Within MACE-MPA-0+D3(BJ) (machine-learned potential), monoclinic Cd2Hg3ZnS6 (cadmium mercury zinc sulfide) [Cm] is found to have a frequency of the lowest Γ-point optical mode (negative values denote imaginary frequencies) of 19.22 cm^-1.

Within MACE-MPA-0 (machine-learned potential), monoclinic CoFe3N4 (cobalt iron nitride) [Pc] is found to have an E_f of -0.03 eV/atom.

trigonal Co-Ni-Ta-V compound Co6NiTa2V2 [P3m1] (-4.5% biaxial strain in the (0001) plane) was studied in MACE-MPA-0 (machine-learned potential), where its average volume per atom equals 12.0 Å3/atom.

orthorhombic Ni3MnTe2Se2 [Cmm2] was studied in SevenNet-l3i5 (machine-learned potential), where its bulk elastic modulus equals 58 GPa.

rhombohedral In4ZnP4Se [R3m] (+2.4% biaxial strain in the (0001) plane, other dimensions held) was studied in MS1, where its calculated band-gap energy equals 0.80 eV.

monoclinic AuAgGeO2 [C2/c] (on the lattice of AgAuSnO2) was studied in WC, where its harmonic average of the effective mass of holes over crystal directions equals 0.648 m0.

Within DFT (PBEsol), HfTi3SiC2 [Cmcm] is found to have an E_f of -0.86 eV/atom.

orthorhombic lanthanum chromium oxide was studied in r2SCAN meta-GGA (remark: not the ground state), where its net magnetic moment μ equals 0.60 Bohr magnetons per atom.